Calculated properties

1. hydroxylated monoclinic HfO2(-111) with terminal and bridging OH densities of 2.3 and 2.3 nm⁻² respectively, band of the antisymmetric C-H stretch of CH3 bonded to C (2 modes per cell) at the reacting site after the step O-H* + Ru(EtCp)(dmpd) → O-Ru(EtCp)* + Hdmpd (dmpd = 2,4-dimethylpentadienyl), supercell cross-section 1.3 nm²: PBEsol (remark: such values missed their lab check in r2SCAN+rVV10; the product may have lower forms) intensity-weighted band center in the harmonic approximation 3022 cm^-1
2. a-InGaZnO (In:Ga:Zn = 1:4:1), Ga atom (bonded to 4 O at 1.80 to 1.88 Å), pristine, quenched model 3: HSE06 on r²SCAN geometries (remark: such values missed their lab check; a learned potential made the glass) nuclear quadrupole coupling constant C_Q of ⁷¹Ga -13.6 MHz
3. β-Ga2O3, Ti_{Ga}-O_{i} complex, charge state -1, at the Ga site coordinated by 6 O at 1.94–2.07 Å: r2SCAN (remark: such values missed their lab check) average change in oxygen 1s binding energy from its perfect-crystal value for 2 atoms 3.1 Å from the defect center (initial-state approximation) -0.57 eV, average change in oxygen 1s binding energy from its perfect-crystal value for 2 atoms 3.5 Å from the defect center (initial-state approximation) -0.46 eV
4. 2D Ga2Te3 monolayer of the α-In2Se3 structure type, in a form that is polar, but stacked as AbBaC, on the polar form's lattice: LDA (remark: not checked against measurements; rough, as the gap is nearly or fully closed; the gap closes away from the polar form, so it's sensitive to the k-mesh; the polar form is unstable) ΔE_tot w.r.t. the polar polymorph 20.67 meV per 5-atom cell
5. aqueous cleavage of the Si-P bond of SiH2(OH)-PH2 (a cluster model of phosphorus-doped silicon) by F⁻ with NH4⁺, 3 extra explicit H2O, [preassociated etchant] = 1 M, associative mechanism: ωB97M-V/SMD//B3LYP-D4 (remark: this method missed its lab check) gas-phase electronic component of the free-energy barrier at 25 °C 0.5 kJ mol⁻¹, continuum solvation contribution to ΔG‡ at 25 °C -9.5 kJ mol⁻¹, zero-point component ΔE_ZPE of the Gibbs activation energy at 25 °C 4.2 kJ mol⁻¹, ΔH_therm contribution to ΔG‡(25 °C) 0.8 kJ mol⁻¹, −TΔS contribution to ΔG‡ at 25 °C 47.0 kJ mol⁻¹
6. regular Ge-Ge bond plus F near the nitrided-GeO2-on-Ge(001) interface, 1.1 Å from interface 2 on the Ge side: r2SCAN (remark: one site in one model; not checked against measurements) reaction energy ΔE for passivation with a reservoir of F2 molecules (Fermi level in the middle of the germanium band gap, negative when exothermic) -2.55 eV, defect passivation energy with HF as the reactant and 1/2 H2 as the byproduct (Fermi energy at the center of the germanium bandgap, negative if exothermic) 0.27 eV
7. HfZrO4 (Pc), F_{O}-N_{O} complex, polar orthorhombic phase, Hf and Zr in alternate (001) planes, charge -1, spin 1/2, on the O site with 1 Hf and 2 Zr at a mean 2.11 Å and the O site with 2 Hf and 2 Zr at a mean 2.19 Å, about C1 symmetry, nucleus: Hf with 7 O at 2.05 to 2.26 Å, 3.24 Å from the atom with the most spin: PBEsol on HSE06 geometries Voronoi spin population of the atom 0.083 electrons
8. the aqueous cleavage of the Si-Si bond of SiH-Si at a corner of a ten-atom cage cut from silicon and capped with H, as on a (111) face (a cluster model of silicon) by acid hydrolysis with H3O⁺, 3 further explicit waters, etchant at 1 mol/L, direct path with no adduct: r²SCAN-D4/SMD//B3LYP-D4 (remark: this method missed its lab check; the change with temperature is unreliable; probably too high, as the hydronium must stay beside the bond) log10(k_Eyring/s⁻¹) per bond at 80 °C with 1 mol/L etchant -16.9, log10(k_Eyring/s⁻¹) per bond at 160 °C with 1 mol/L etchant -13.1
9. AlN, S_{N}-V_{Al} complex, charge -1, spin 1/2, about C1 symmetry, nucleus: Al with 4 N at 1.87 to 1.89 Å, 1.87 Å from the atom with the most spin: DD-PBE0 on HSE06 geometries (remark: the isotropic part lacks core polarization) ²⁷Al Fermi contact coupling A_iso -29.7 MHz, axial part b of the aluminum-27 hyperfine interaction (A∥ = A_iso + 2b) 1.06 MHz
10. CeO2 (Fm-3m), cubic fluorite phase, [100] tensile loading, zero lateral and shear stresses: r2SCAN (remark: run without spin, though a magnetic state lies lower at the highest stress) dilatation at 1% applied strain in tension 0.6 %, dilatation at 2.5% applied strain in tension 1.4 %, dilatation at 5% applied strain in tension 2.8 %
11. the reaction C2H2* → 2 CH* on Ru/Si-terminated CsCl-type RuSi(110) precovered with 14.4 Si per nm², 0.97 nm² cell: r²SCAN+rVV10//rev-vdW-DF2 (remark: the same calculation in rev-vdW-DF2 missed its lab check on clean surfaces' barriers; the surface itself rearranges; an adsorbed state may be short-lived; the barrier may be too high, as the path starts above the reactants' lowest state) activation energy (Ea) relative to the adsorbed reactant state 1.90 eV, reverse activation barrier from the separately adsorbed products 2.87 eV
12. θ-phase TaN(0001) with one monolayer of NH occupying the lattice sites of the next N layer, reaction N-TaCl4* + H → N-TaCl3* + HCl (ligand's removal by a hydrogen atom; following N-H* + TaCl5 → N-TaCl4* + HCl; the grafted Ta is bonded to one N of the surface), periodic surface cell, 0.89 nm²: RPBE//r²SCAN+rVV10 (remark: not checked against measurements; a structure isn't fully relaxed; its electronic state is in doubt; other bonds change too) reaction energy excluding product desorption (separated reactants to adsorbed products) -2.81 eV, desorption energy of the gas-phase product 0.14 eV
13. neutral hydrolysis in water of the Ti–O bond in the Ti silicate cluster model TiF3–OSi(OH)3, extra explicit H2O: 3, medium: pure water, reaction: hydrolysis: r²SCAN-D4/SMD//B3LYP-D4 (remark: this method missed its lab check; includes the metal's uptake of water; the metal may hold too few waters; forms with a further bridge, which can be much lower, were left out) Gibbs energy change ΔG for forming the prereaction complex from the separated reactants at 25 °C -50.9 kJ mol⁻¹, Gibbs free energy change from the separated reactants to the product complex at 25 °C -29.5 kJ mol⁻¹
14. Si (Fd-3m), interstitial manganese atom at the Frank partial dislocation bounding an extrinsic stacking fault, Burgers vector 1/3⟨111⟩, line along ⟨110⟩, fault plane (111), core structure: 5/7 ring, with every atom fourfold, one defect per 15.4 Å of line: dielectric-dependent r²SCAN hybrid on r²SCAN geometries (remark: the same calculation in r2SCAN missed its lab check) defect–dislocation binding energy for q = +1, positive for attraction 0.74 eV
15. gas-phase dissociation TaCl4(SMe) → TaCl3(SMe) + Cl: CCSD(T)//ωB97X-D3(BJ) (remark: not checked against measurements) bond strength (BDE, 0 K) 3.63 eV
16. SnF4 (bulk) (I4/mmm), etch reaction SnF4(s) + 3 H2(g) → SnH3F(g) + 3 HF(g): rev-vdW-DF2//r²SCAN+rVV10 (remark: only r2SCAN+rVV10 has a lab check's verdict) net reaction energy per atom removed 2.41 eV
17. net reaction Mo(C6H6)2(gas) + 6 NH3(gas) → Mo(solid) + 6 HCN(gas) + 6 CH4(gas): optB88-vdW//rev-vdW-DF2 (remark: this method missed its lab check, putting depositions too far uphill) ZPE-uncorrected reaction energy (electronic energies only) 4.45 eV, thermodynamic driving force as ΔG of reaction at 200 °C, each gas at 1 bar -0.25 eV, thermodynamic driving force as ΔG of reaction at 300 °C, each gas at 1 bar -1.09 eV, thermodynamic driving force as ΔG of reaction at 400 °C, each gas at 1 bar -1.91 eV
18. reaction Al(hfac)(CH3)2* → Al(hfac)(CH3)* + CH3* on Rh(111), hfac: hexafluoroacetylacetonate: harmonic transition-state theory on r²SCAN+rVV10//rev-vdW-DF2 (remark: the same calculation in rev-vdW-DF2 missed its lab check on barriers; a bond is so stretched that an adsorbate may be little more than its pieces; the slab's lower magnetic state isn't used) log10 of the rate constant of the forward reaction in s⁻¹ at 200 °C 10.8, log10 of the rate constant of the forward reaction in s⁻¹ at 300 °C 11.2, log10 of the rate constant of the forward reaction in s⁻¹ at 400 °C 11.5
19. bare Al(111) substrate, ordered monolayer of the phosphonic acid C18H39O3P (R-PO(OH)2 → RPO3H* + ½ H2, R = octadecyl), 1-molecule cell, 4.84 molecules/nm²: r²SCAN+rVV10 on rev-vdW-DF2 geometries (remark: not checked against measurements; a thicker slab binds a little more weakly) reaction energy per molecule relative to the uncoated surface and gas-phase molecules (negative = favorable) -3.93 eV
20. wurtzite GaN (P63mc), Fe on Ga's site next to Sn on Ga's site, net spin 5 μB at charge +1 and 4 μB at charge 0, in a metastable form at charge 0: HISS mass-weighted lattice relaxation ΔQ between the +1 and 0 charge states 0.95 amu^½ Å, largest atomic displacement between the +1 and 0 charge states 0.09 angstrom
21. adsorbate-free Ru(0001), Si atom (bonded to 2 C and 2 Cl) of intact adsorbed SiMe2Cl2, surface coverage 0.99 nm⁻²: RPBE ΔSCF on r²SCAN+rVV10 geometries (remark: not checked against measurements; at best metastable, as a reacted form is lower) core-level Si 2p3/2 binding-energy shift (relative to Si bonded to 2 C and 2 Cl in gaseous SiMe2Cl2, after adding the adsorbate-free surface's work function) -0.90 eV
22. single Si vacancy in the near-interface region of Si2N2O on (001)-oriented Si, 0.9 Å into the Si from interface 2, at a site bonded to 1 N + 1 O + 2 Si: HSE06 (remark: one site in one model; one charge is only metastable; includes a wider rearrangement of the stack; the carrier is trapped on other atoms nearby; this method missed its lab check; includes rebonding) vertical trap level ET − EV(Si) for charge -2 → -1 0.95 eV, reorganization energy in the final charge state, q = -2 → -1 0.40 eV, 1D configuration coordinate offset ΔQ, charge states -1/-2 8.9 amu^½ Å
23. hafnon (HfSiO4), Zn_{Hf} defect, net spin moment: 1 μB for charge +1, 0 μB for charge 0: HSE06 (remark: the same atoms are lower as another defect; from an extrapolated curve; such values missed their lab check) reorganization energy in charge state +1, from the optimized geometry of charge state 0 1.17 eV, electron–phonon coupling strength (Huang–Rhys factor) in charge state +1, from the geometry of charge state 0 36
24. polar orthorhombic (Pca21) Hf0.5Zr0.5O2 with Y on 12.5% of the cation sites and Mo on 6.25% of the cation sites, stress-free, one quasi-random Hf13Zr13Y4Mo2O64 cell, single domain, axis 1 the long one and 3 along the polarization as counted from fluorite: HSE06 (remark: not checked against measurements) piezoelectric modulus e33 -1.79 C m⁻², piezoelectric modulus e31 -2.82 C m⁻², piezoelectric modulus e32 -1.79 C m⁻², piezoelectric modulus e15 -0.42 C m⁻², piezoelectric modulus e24 0.46 C m⁻²
25. GeSe (amorphous), one Ar atom: r²SCAN on r²SCAN+rVV10 geometries (remark: not checked against measurements; a learned potential made the glass) insertion energy at the most favorable site (from the gas phase, negative when bound, median across 5 cells) 0.41 eV
26. stibnite Sb2S3 (Pnma), Si on Sb's site, on the 4c site with 5 S neighbours at a mean 2.70 Å: DD-RSH-CAM (remark: this method missed its lab check) (+/-) CTL above the VBM 1.42 eV, (+/-) CTL below the CBM 0.39 eV
27. adsorbate-free Pd(111), C atom (in CO; bonded to O, and to 3 Pd of the surface) of reacted W(CO)6 (split into C5O5W (on Pd) and CO (on Pd)), surface coverage 0.95 nm⁻²: RPBE ΔSCF on r²SCAN+rVV10 geometries (remark: its lab check passed, but had no case like this; other products may be lower) C 1s BE (vs. EF, one-point calibration to experiment) 285.50 eV
28. tetragonal P42/nmc Hf0.5Zr0.5O2 with Y substituting 6.25% of the cation sites and H substituting 3.12% of the anion sites, fully relaxed, single Hf15Zr15Y2O62H2 SQS: r2SCAN (remark: the same calculation in r2SCAN+rVV10 missed its lab check; the tetragonal cell has distorted in this method) energy relative to the polar orthorhombic Pca2_1 phase 41.5 meV per formula unit
29. GaAs, Ga_{As}-V_{As} complex, charge +2, spin 1/2, about Cs symmetry, nucleus: Ga with 3 As at 2.43 to 2.47 Å and 1 Ga at 2.46 Å, 2.46 Å from the atom with the most spin, mean of 2 alike: PBEsol on HSE06 geometries (remark: probably depends on the cell's size) Voronoi spin population of the atom 0.098 electrons
30. 4H-SiC (P63mc), N_{C}-Ti_{Si} complex, 4H polytype, +1 charge state, C site with 4 Si neighbors at 1.88–1.90 Å and Si site with 4 C neighbors at 1.88–1.89 Å: r2SCAN Bader effective charge of an individual Si atom at a distance of 2.3 Å from the defect center 2.78 e, mean Bader charge per atom for 2 Si atoms lying 2.4 Å from the defect center 2.78 e, Bader effective charge of an individual C atom at a distance of 2.5 Å from the defect center -2.48 e, mean Bader charge per atom for 2 C atoms lying 2.6 Å from the defect center -2.47 e, Bader effective charge of an individual C atom at a distance of 2.9 Å from the defect center -2.72 e, mean Bader charge per atom for 4 C atoms lying 3.2 Å from the defect center -2.73 e
31. reaction Pt(CH3)3(Cp)* → Pt(cyclo[CCHCHCHCH])(CH3)3* + H* on Si-terminated PtSi(011) (axes b < a < c) precovered with 5.7 Cl per nm², cell cross-section 1.58 nm^2: RPBE//rev-vdW-DF2 (remark: the surface itself rearranges; the layer rearranges into a higher form than its reference, and a lower one may exist) ETS − E(gas-phase reactant) 2.78 eV
32. O interstitial near where Al2O3 meets the (0001) face of Al0.25Ga0.75N, 0.9 Å into the amorphous Al2O3 from interface 1, the Ga face, (0001), of Al0.25Ga0.75N against Al2O3, bonded to 3 Al at charge +1, bonded to 3 Al at charge -2: HSE06 (remark: one site in one model; the defect moves or rebonds away from this site; its depth differs with its charge; this method missed its lab check) one third of the trace of the 14N hyperfine tensor A, atom with the most spin, charge state +1 36.2 MHz